Crystal & Space group & Theory & Imaginary part of the interband dielectric function at 0.5 eV & Imaginary part of the interband dielectric function at 0.75 eV & Imaginary part of the interband dielectric function at 1 eV & Imaginary part of the interband dielectric function at 1.25 eV & Imaginary part of the interband dielectric function at 1.5 eV & Imaginary part of the interband dielectric function at 2 eV \\
\hline
Sr$_{2}$Pt$_{3}$Ge & R-3m, no. 166 & DFT (r2SCAN) & 76 & 50 & 34 & 26 & 16 & 13 \\